HZO in Pc, no. 7, Si replacing Hf paired with La replacing Hf, polar orthorhombic phase, Hf and Zr in alternate (001) planes, charge 0, spin 1/2, about C1 symmetry, nucleus: O with 2 Hf at 2.07 to 2.12 Å and 1 Zr at 2.14 Å, 2.55 Å from the atom with the most spin by HSE06 hybrid DFT (remark: a lower, rearranged state exists) -> ¹⁷O HFC principal value Aii (lowest in magnitude) -0.75 MHz, intermediate-magnitude principal value of the ¹⁷O hyperfine tensor -0.97 MHz, ¹⁷O principal hyperfine coupling constant (largest in magnitude) -27.2 MHz, core-polarization contribution to the ¹⁷O isotropic hyperfine coupling constant 7.30 MHz